Computed values

[vdW-DF-cx] Sb4Te2S (R-3m): volume = 29 Å³ per atom
[r2SCAN meta-GGA] NbWMo (#42): ratio of the second-greatest to the greatest of the three principal plasma energies = 0.98, share of sunlight that a flat surface absorbs = 33 %, transmittance of daylight through a film 200 nm thick = 0.00 %, plasmonic quality −ε1/ε2 at 555 nm = 0.02, reflectance at 555 nm = 57 %, contrast of the reflectance between polarisations at 555 nm = 2 points
[r2SCAN+rVV10] InSb4Te7 (#164): spin polarisation of the current, negative for the minority spin = 0.00 %, root-mean-square Fermi velocity = 3.14 10⁵ m/s, lowest plasma frequency of any direction = 0.87 eV, resistivity times mean free path = 78.2 10⁻¹⁶ Ω m², resistivity times mean free path, along the best axis = 61.0 10⁻¹⁶ Ω m², resistivity times mean free path, along the worst axis = 178.4 10⁻¹⁶ Ω m²
[r2SCAN meta-GGA] SrCuSeF (#129): formation energy = -2.3 eV per atom
[r2SCAN meta-GGA] (110) Bi2OF4 surface (#15): ionization potential = 7.3 eV
[r2SCAN meta-GGA] SrZn4Ge2 (#65): density = 6.30 g/cm³, energy above competing phases = 66 meV/atom, cohesive energy = 2.47 eV/atom, states at Fermi level = 0.20 per eV per atom
[r2SCAN meta-GGA] LaCo3Ga2 (#191): largest atomic moment = 1.81 μB, magnetisation = 0.00 T, size of the spin polarisation at Fermi level = 0.00 %, lead of parallel spins over the best other order = -13 meV per magnetic atom
[DFT (PBEsol)] (121) Ta4W surface (#87): surface energy = 2.8 J/m²
[r2SCAN+rVV10] CaGd2Te4 (#12): largest atomic moment = 7.03 μB, magnetisation = 0.00 T, lead of parallel spins over the best other order = -1 meV per magnetic atom
[r2SCAN+rVV10] SrCe(PO4)2 (#12): volume = 14 Å³ per atom
[Boltzmann equation in the hybrid HSE06] chalcopyrite ZnSiAs2: share of the lattice thermal conductivity that is tunnelling between modes at 300 K by the Boltzmann equation in HSE06 = 1.00 %, ratio of the best direction's lattice thermal conductivity to the worst's at 300 K by the Boltzmann equation in HSE06 = 1.03, lattice thermal conductivity in its worst direction at 300 K by the Boltzmann equation in HSE06 = 20.70 W/(m K), mean width of the phonons, as a share of their frequency, at 300 K by the Boltzmann equation in HSE06 = 0.50 %, mean lattice thermal conductivity in HSE06 at 300 K = 21.06 W/(m K) [lab value: thermal conductivity 14 W/(m K) (298 K)]
[r2SCAN meta-GGA] NbSn (#198): formation energy = -0.1 eV per atom
[r2SCAN meta-GGA] sulvanite-type Cu3TaSe4 (P-43m): shear modulus = 24 GPa, Young's modulus = 60 GPa
[r2SCAN+rVV10] trirutile ZnTa2O6: formation energy = -2.8 eV per atom
[r2SCAN+rVV10] (103) Ba4BiAsO surface (#107) (remark: may be polar): surface energy = 0.7 J/m²
[Boltzmann equation in the hybrid HSE06] hollandite-type MnO2: share of the lattice thermal conductivity that is tunnelling between modes at 300 K by the Boltzmann equation in HSE06 = 0.37 %, mean width of the phonons, as a share of their frequency, at 300 K by the Boltzmann equation in HSE06 = 0.47 %
[HSE06 hybrid DFT] PbTi2O6 (Pbcn): calculated least direct gap = 3.38 eV
[r2SCAN+rVV10] Ba5Ga6O14 (#36): formation energy = -2.5 eV per atom
[HSE06 hybrid DFT] SrAs2S4 (#1): complexity factor of the holes in HSE06 = 1.8, hole mass in HSE06, in the lightest direction = 0.86 mₑ, hole mass in HSE06, in the heaviest direction = 3.83 mₑ, least vertical distance from the holes' band to the next, near its edge, in HSE06 = 0.48 eV, assured complexity factor of the holes in HSE06 = 1.6, assured density-of-states mass of the holes in HSE06 = 1.94 mₑ
[r2SCAN meta-GGA] Y3AlO6 (Cmc21): density = 4.96 g/cm³, energy above competing phases = 15 meV/atom, cohesive energy = 7.04 eV/atom
[Boltzmann equation in r2SCAN+rVV10] SnSiTe3 (#162) (remark: without scattering by electrons; metallic, and in good metals electrons carry most of the heat; the lattice part leaves out scattering by electrons, so may be too high): lattice thermal conductivity in its worst direction at 300 K by the Boltzmann equation in r2SCAN = 0.95 W/(m K), mean lattice thermal conductivity in r2SCAN with dispersion forces at 300 K = 2.1 W/(m K)
[r2SCAN meta-GGA] Ag6ScF12 (#148): density = 5.46 g/cm³, energy above competing phases = 9 meV/atom, cohesive energy = 3.56 eV/atom
[r2SCAN+U] V5O12 (#14): formation energy = -2.3 eV per atom
[Boltzmann equation in r2SCAN] Ca2La2MgTi3O12 (#1): share of the lattice thermal conductivity that is tunnelling between modes at 300 K by the Boltzmann equation in r2SCAN = 37.81 %, ratio of the best direction's lattice thermal conductivity to the worst's at 300 K by the Boltzmann equation in r2SCAN = 1.19, lattice thermal conductivity in its worst direction at 300 K by the Boltzmann equation in r2SCAN = 2.28 W/(m K), mean width of the phonons, as a share of their frequency, at 300 K by the Boltzmann equation in r2SCAN = 3.98 %, mean lattice thermal conductivity in r2SCAN at 300 K = 2.45 W/(m K)
[r2SCAN meta-GGA] (010) AuGe4 surface (#68): work function = 4.4 eV
[HSE06 hybrid DFT] Mg3V2O8 (Cmce): calculated least direct gap = 5.11 eV, density = 3.51 g/cm³, energy above competing phases = -21 meV/atom [lab value: optical gap 3.85 eV (fundamental absorption boundary, optical absorption), density 3.473 g/cm³ (orthorhombic, calculated crystallographic density)]
[perturbation theory (r2SCAN)] Re2SeS3 (P-1): electronic permittivity, as AMSET was given it = 11.3
[HSE06 hybrid DFT] Sr2LaNbO6 (P21/c): highest vibration at Γ, without the longitudinal shift, in HSE06 = 762 cm⁻¹, strength of the strongest infrared line in HSE06 = 1346 km/mol per formula unit, strength per volume of all the infrared lines in HSE06 = 84.63 km/mol per Å³, share of the strongest infrared line in the strength of all, in HSE06 = 11 %
[r2SCAN meta-GGA] Ti10In3Sb3 (#189): shear modulus = 48 GPa, Young's modulus = 125 GPa
[HSE06 hybrid DFT] Ba3Mo2O9 (#167): calculated band gap = 4.2 eV
[r2SCAN+rVV10] PbPr2Se4 (#122) (remark: without LO-TO splitting): highest zone-center phonon frequency = 177 cm⁻¹
[HSE06 hybrid DFT] Mg3SeS2 (P-3m1), temperature: 300, grain: 20: lattice thermal conductivity along c at 300 K by the Boltzmann equation in HSE06 = 4.69 W/(m K)